Simulation summary

* Pt(111) (clean surface), reaction Hacac → acac* + H* (by O-H scission; Hacac = acetylacetone (enol)), 1.07 nm² supercell: r2SCAN+rVV10 (remark: its electronic state is in doubt) Bader charge on the reacting Pt atom in the transition state 0.15 e, Bader charge on the reacting H atom in the transition state 0.32 e